Calculations on the (110) surface of Ag2ZnGeS4 [Pmn21] (10.2 Å film) with HSE03 yield an EA of 3.73 eV. Calculations on a (001) slab of LuPO4 (lutetium(III) phosphate) [I4_1/a] (d_slab = 5.5 Å) with WC yield an EA of 2.33 eV. With HSEsol, we obtain for a (110) slab of BaScAuTe3 [Cmcm] (d_slab = 4.2 Å) (remark: doubtful: the cells may differ in a second way, such as a distortion that only some of them made, so their differences needn't come from the stated change) an EA of 3.62 eV. With DFT (PBEsol), we obtain for a (010) slab of Mn2ZrWO8 [Cmmm] (d_slab = 7.0 Å) (remark: not the ground state) an EA of 5.46 eV.